Crystal  System  Method  Remark  Free-hole-to-acceptor ratio p/NA
2H-WSe2 (P63/mmc) substitutionally doped with niobium to 3.2×10²⁰ cm⁻³ (2% of the tungsten sites)  bulk layered material, ordered neutral dopants, lattice constants fixed at pristine r2SCAN+rVV10 values, SOC neglected  LAK on r2SCAN+rVV10 geometries  not checked against measurements  1